First-principles data

C solute at the bcc W Σ13 (510)[001] STGB, interstitial, 1.3 solute atoms per nm² by r²SCAN → shortest C-W distance 2.27 Å, Bader charge of the C solute -1.59 e, expansion normal to the boundary, relative to the clean one 0.02 Å